Simulation summary

Within WC, neutral V_Ga (site 2 of 3) in Ba2Pt3PdGa4 (space group C222) (30-atom host supercell, chemical potentials taken from the elemental phases) (remark: doubtful: it includes the strain energy of another functional's geometry) is found to have a defect formation energy of 1.8 eV.
A neutral In interstitial in Sc6In2N (space group Fm-3m) (36-atom cell, from the pure elements) was studied in optPBE-vdW (remark: doubtful: it includes the strain energy of another functional's geometry), where its defect formation energy equals 3.2 eV.
Within DFT (PBEsol), neutral V_Ni (next to 4 Cu and 8 Ni) in Ni3Cu (space group Cmmm) (supercell of 32 atoms, under nickel-rich conditions) is found to have a defect formation energy of 1.5 eV.
Within r2SCAN+D3(BJ), a neutral O vacancy (site 1 of 5) in Y6TaNbO14 (space group C2/m) (44-atom cell, from the pure elements) is found to have a defect formation energy of 6.2 eV.
Neutral B_i in CaPt3B (space group P-31m) (30-atom host supercell, chemical potentials taken from the elemental phases) was studied in PET-MAD-S 1.6 (machine-learned potential), where its defect formation energy equals 0.3 eV.
Neutral V_As in Cs2K2HgAs2 (space group R-3m) (28-atom host supercell, chemical potentials taken from the elemental phases) was studied in MS-B86bl (remark: doubtful: it includes the strain energy of another functional's geometry), where its defect formation energy equals 2.2 eV.
Within MACE-MPA-0 (machine-learned potential), neutral Se_i in ordered Mg0.25Cd0.25Zn0.5Se (space group Pmm2) (32-atom host supercell, chemical potentials taken from the elemental phases) is found to have a defect formation energy of 1.3 eV.
Within rVV10, neutral He_i in InSbCl6 (space group P312) (24-atom host supercell, chemical potentials taken from the elemental phases) is found to have a defect formation energy of 0.2 eV.
Neutral V_Ga in ZnGaBi (space group F-43m) (24-atom host supercell, chemical potentials taken from the elemental phases) was studied in PET-OMat-S (machine-learned potential), where its defect formation energy equals 0.1 eV.
Neutral Li_Na in Na2LiRhH6 (space group P-3m1) (60-atom host supercell, chemical potentials taken from the elemental phases) was studied in HSE06 hybrid DFT (remark: doubtful: it includes the strain energy of another functional's geometry), where its defect formation energy equals -0.1 eV.
Within DFT (PBEsol), neutral V_Cu (next to 10 Cu and 2 Zn) in Cu7Zn (space group Fm-3m) (supercell of 32 atoms, under copper-rich conditions) is found to have a defect formation energy of 1.1 eV.
Neutral V_O (site 1 of 3) in BaMnAs2O8 (space group C2/m) (36-atom host supercell, chemical potentials taken from the elemental phases) was studied in r2SCAN meta-GGA (remark: not the ground state), where its defect formation energy equals 2.2 eV.
Neutral V_W in D022 WNi3 (supercell of 36 atoms, under tungsten-rich conditions) was studied in HSE06 hybrid DFT (remark: doubtful: it includes the strain energy of another functional's geometry), where its defect formation energy equals 1.0 eV.
Within r2SCAN meta-GGA, neutral V_Mg (site 1 of 3) in Mg2ZrPt3 (space group P-3m1) (36-atom host supercell, chemical potentials taken from the elemental phases) is found to have a defect formation energy of 2.9 eV.
Within MS-B86bl, neutral V_C in Ga3SiCN3 (space group Pm) (32-atom host supercell, chemical potentials taken from the elemental phases) (remark: doubtful: it includes the strain energy of another functional's geometry) is found to have a defect formation energy of 4.4 eV.
Within OFR2, neutral V_Sc (next to 10 Sc and 2 Y) in YSc7 (space group Fm-3m) (supercell of 32 atoms, under yttrium-rich conditions) (remark: doubtful: it includes the strain energy of another functional's geometry) is found to have a defect formation energy of 2.0 eV.
Neutral In_Ga (site 1 of 5) in ordered In0.125Ga0.875P0.25As0.75 (space group Cmm2) (32-atom host supercell, chemical potentials taken from the elemental phases) was studied in mBEEF (remark: doubtful: it includes the strain energy of another functional's geometry), where its defect formation energy equals 0.3 eV.
Within r2SCAN meta-GGA, neutral V_Ti in TiFe2Ir (space group F-43m) (32-atom host supercell, chemical potentials taken from the elemental phases) (remark: doubtful: it includes the strain energy of another functional's geometry) is found to have a defect formation energy of 3.2 eV.
Within r2SCAN meta-GGA, neutral V_Cu in PtCu6 (space group R-3) (supercell of 28 atoms, under copper-rich conditions) is found to have a defect formation energy of 1.1 eV.
Within DFT (PBEsol), neutral V_Ba in BaPtAl2 (space group R3m) (32-atom host supercell, chemical potentials taken from the elemental phases) is found to have a defect formation energy of 2.1 eV.
Within r2SCAN+D4, neutral V_O (site 4 of 12) in CdGa5Al5O16 (space group Cm) (27-atom host supercell, chemical potentials taken from the elemental phases) is found to have a defect formation energy of 6.0 eV.
Within r2SCAN+D3(BJ), neutral V_F (site 2 of 5) in BaAgF5 (space group P-1) (28-atom host supercell, chemical potentials taken from the elemental phases) is found to have a defect formation energy of 2.2 eV.
Within rev-vdW-DF2, neutral Al_Ti in TiAl7 (space group P2/m) (supercell of 32 atoms, under titanium-rich conditions) (remark: doubtful: it includes the strain energy of another functional's geometry) is found to have a defect formation energy of 0.9 eV.
Neutral Sc_Mg (next to 2 La, 10 Mg and 2 Sc) in Mg6LaSc (space group P4/mmm) (32-atom host supercell, chemical potentials taken from the elemental phases) was studied in r2SCAN+D3(BJ), where its defect formation energy equals 0.5 eV.
Neutral Pt_Hf in HfPtPd2 (space group Cmcm) (32-atom host supercell, chemical potentials taken from the elemental phases) was studied in HSE06 hybrid DFT (remark: doubtful: it includes the strain energy of another functional's geometry), where its defect formation energy equals 3.9 eV.
Within vdW-DF2, neutral O_i in Ru3Te8 (space group R-3) (supercell of 33 atoms, under ruthenium-rich conditions) (remark: doubtful: it includes the strain energy of another functional's geometry) is found to have a defect formation energy of -0.7 eV.
Within DFT-LDA, neutral V_In (site 2 of 3) in In3Al4P6As (space group Cm) (42-atom host supercell, chemical potentials taken from the elemental phases) (remark: doubtful: it includes the strain energy of another functional's geometry) is found to have a defect formation energy of 4.5 eV.
Neutral V_Sr (site 1 of 2) in Sr3Ti2SnO9 (space group P-3m1) (30-atom host supercell, chemical potentials taken from the elemental phases) was studied in PET-OMat-S (machine-learned potential), where its defect formation energy equals 8.4 eV.
Neutral He_i in double perovskite Ca2FeSbO6 (40-atom host supercell, chemical potentials taken from the elemental phases) was studied in r2SCAN+rVV10 (remark: not the ground state; doubtful: it includes the strain energy of another functional's geometry), where its defect formation energy equals 1.7 eV.
A neutral Al vacancy (next to 6 Al, 4 Pt and 4 Ru) in RuRhPt2Al4 (space group P4mm) (32-atom cell, from the pure elements) was studied in AM05 (remark: doubtful: it includes the strain energy of another functional's geometry), where its defect formation energy equals 3.3 eV.
Within HSE06 hybrid DFT, neutral V_Fe (site 2 of 2) in Fe6AlGe (space group P-6m2) (24-atom host supercell, chemical potentials taken from the elemental phases) (remark: doubtful: it includes the strain energy of another functional's geometry) is found to have a defect formation energy of 0.8 eV.
Neutral Cu_Ni in YNiCuSi2 (space group I-4m2) (25-atom host supercell, chemical potentials taken from the elemental phases) was studied in DFT-LDA (remark: doubtful: it includes the strain energy of another functional's geometry), where its defect formation energy equals 0.5 eV.